Calculated properties

rev-vdW-DF2 predicts that the band of the torsion of OH bonded to Si (mixed with the torsion of OH bonded to Ge; one mode per cell) at the reacting site before the step Ge-O-H* + Hf(NMe2)4 → Ge-O-Hf(NMe2)3* + HNMe2 (earlier: GeCl4 binds at O-H and loses Cl as HCl, then H2O replaces the grafted group's Cl with OH, releasing HCl (three times)) on α-cristobalite SiO2(101) with 4.9 single silanols per nm² (1.6 nm² cell) (remark: not checked against measurements; less sure, as it couples to atoms that were held) has an infrared intensity per cell for polarization perpendicular to the surface of 1.4 km/mol.

CCSD(T)//ωB97X-D3(BJ) gives the gas-phase ligand exchange MoO2Cl2 + BBr3 → MoO2BrCl + BBr2Cl (remark: not checked against measurements; its basis overbinds saddles with such heavy atoms, so the barrier is probably too low) a 298 K enthalpy of the transition structure for elementary step 1 of 2 on the singlet PES relative to infinitely separated reactants of 25.4 kJ/mol.

HSE06 hybrid DFT predicts that a missing Si atom near the Al2O3/4H-SiC(0001) interface (z = 5.9 Å on the 4H-SiC side of interface 1 (Si-face (0001) 4H-SiC against Al2O3), bonded to 4 C atoms) (remark: one site in one model; the defect moves or rebonds away from this site) has a net spin magnetic moment in charge state 0 of 2 μ_B, a shortest C-C distance across the vacancy in charge state 0 of 1.56 Å and a largest Hirshfeld-projected spin on any one atom, an C atom, charge state 0 of 0.48 μ_B.

HSE06 on r²SCAN geometries predicts that a Zn atom (bonded to 4 O; 3.14 Å from the defect) at an O vacancy holding two H (charge 0; as two H on metals; the missing O was bonded to 3 In and 1 Zn; nearest metals In at 2.0 Å, Zn at 2.3 Å, In at 2.5 Å, In at 2.5 Å and Zn at 2.6 Å) in a-In–Ga–Zn–O with cation ratio In:Ga:Zn = 2:1:3 (remark: such values missed their lab check; a learned potential made the glass) has a C_Q (e²qQ/h) of ⁶⁷Zn of 41.5 MHz.

r2SCAN meta-GGA predicts that the O_i-O_i complex in cubic Y2O3 (space group Ia-3, #206) (charge 0, C1 symmetry, local vibrational mode: the 2nd highest of 2, mainly a stretch of O-O) has a mode kinetic energy fraction on O at 1.48 Å from the defect's O of 0.54, a kinetic-energy share of the mode on the defect's O lying farther from its nearest O neighbour of 0.45 and an angle of the motion from a ⟨110⟩ direction for the defect's O with the longer distance to its nearest O of 4 deg.

ωB97M-V/C-PCM//B3LYP-D4 gives the Zr-O bond-breaking step in wet etching of ZrO2 (modeled by the Zr(OH)3-OZr(OH)3 cluster) by liquid water (model with 3 extra explicit waters, bond hydrolysis in pure water) (remark: this method missed its lab check; the change with temperature is unreliable; the metal has fewer neighbors than in many solids, so may react far more easily than its film; the metal may hold too few waters; ωB97M-V's barriers on metals are below measured ones; forms with a further bridge, which can be much lower, were left out) a base-10 logarithm of the per-bond Eyring rate (s⁻¹) in neat water at 80 °C of 4.0 and a base-10 logarithm of the per-bond Eyring rate (s⁻¹) in neat water at 160 °C of 5.4.

r²SCAN+rVV10 predicts that substitutional Co on the Mo site next to Se vacancy in freestanding 2H-MoSe2 monolayer (remark: not checked against measurements) has an Eb for neutral pair from neutral constituents (positive = bound) of 1.58 eV.

HSE06 on r²SCAN+rVV10 geometries predicts that Sn-doped monoclinic ZrO2 (P21/c) with 6.25% of cation sites substituted (εxx = εyy = +2% referred to the polar phase's (001) plane, this phase's own lowest-energy orientation, one SQS realization, Zr30Sn2O64) (remark: not checked against measurements) has a theoretical electronic band gap (counting any defect levels) of 5.10 eV.

r²SCAN+rVV10 predicts that GaN with dual cation substitution by Ca (16.7%) and Si (16.7%) in the layered-hexagonal (h-BN-type) phase, layers held planar (Ga32Ca8Si8N48 SQS supercell, one configuration, coherent with wurtzite (0001) at +2% biaxial strain) has an effective coordination number (ECN) of N of 3.1 and a mean interatomic distance from N to its bonded neighbors of 1.883 Å.

LAK on r²SCAN geometries gives an O atom (bonded to 3 In; 2.61 Å from the defect) at an O vacancy (charge 0; the missing O was bonded to 4 In; nearest metals In at 1.5 Å, In at 1.9 Å, In at 2.4 Å, In at 2.6 Å and In at 3.7 Å) in a-In–Ga–Zn–O with cation ratio In:Ga:Zn = 10:1:1 (remark: such values missed their lab check; a learned potential made the glass; includes a lasting rearrangement of the glass) a NQCC C_Q for ¹⁷O of 3.94 MHz.

PBEsol on rescaled r²SCAN geometries predicts that a freestanding 0.73-nm-thick (001)-oriented thin film of HfSi2 (space group Cmcm, #63) (4-layer slab at 300 K, current in the [1-10] direction) (remark: not checked against measurements) has a G_ball/W of 4.81 G₀/nm, a ballistic conductance per unit cross-sectional area of 0.515 ×10¹⁵ S/m², an area-normalized ballistic conductance relative to bulk of 1.99 and a ratio of electrical conductivity to that of the bulk for a common constant relaxation time of 2.46.

r²SCAN on HSE06 geometries predicts that the H_i-H_i complex in BN (space group F-43m, #216) (charge +1, spin 1/2, about C3v symmetry, nucleus: N with 4 B at 1.51 to 1.57 Å, 3.07 Å from the atom with the most spin, mean of 3 alike) (remark: this charge is never the stable one; the sign means little, as η is near 1) has an e²Qq/h (¹⁴N) of 0.11 MHz.

ωB97M-V/SMD//B3LYP-D4 gives Si-O bond scission at a Si(OH)-O vertex of a Si4O6 cage with H at all other vertices, by H3PO4 in aqueous solution (SiO2 cluster model) (3 additional explicit water molecules, 1 M etchant, associative mechanism) (remark: this method missed its lab check) a gas-phase electronic energy term in the Gibbs free energy barrier ΔG‡ at 25 °C of -48.2 kJ/mol, an implicit solvation term in ΔG‡ (25 °C) of 40.1 kJ/mol, a ΔZPE‡ at 25 °C of 5.5 kJ/mol, a thermal enthalpy term in the activation free energy at 25 °C of -4.2 kJ/mol and a ΔG‡ − ΔH‡ at 25 °C (entropic term, −TΔS‡) of 65.0 kJ/mol.

HSE06 hybrid DFT gives Rh_Ga in InGaZnO4 (space group P2/m, #10) (Ga and Zn ordered in rows, charge 0, spin 1, about Cs symmetry, nucleus: In with 6 O at 2.16 to 2.24 Å, 3.67 Å from the atom with the most spin) (remark: the isotropic part lacks core polarization) an indium-115 isotropic HFC constant of 2.29 MHz and an axial hyperfine parameter b for indium-115 (with A∥ = a + 2b) of 0.45 MHz.

HISS predicts that interstitial O near the interface of Al2O3 on cation-terminated In0.5Ga0.5As(001) (0.8 Å into the In0.5Ga0.5As from interface 2, the lower cation-terminated (001) face of In0.5Ga0.5As against Al2O3, bonded to 1 As + 1 In at charge 0, bonded to 1 Ga + 2 In at charge -2) (remark: one site in one model; one charge is only metastable; the same calculation in HSE06 missed its lab check) has an ε(0/-1) − E_VBM, In0.5Ga0.5As of 2.14 eV, an ε(0/-2) − E_VBM, In0.5Ga0.5As of 1.03 eV and an ε(-1/-2) − E_VBM, In0.5Ga0.5As of -0.08 eV.

HSE06 hybrid DFT predicts that a silicon monovacancy near the interface of Si2N2O with the (001) face of silicon (7.8 Å into Si from interface 1, 4-fold Si-coordinated site) (remark: one site in one model; this method missed its lab check) has an isotropic 29Si hyperfine splitting constant of the atom bearing the most spin density, in the +1 charge state of -260.9 MHz.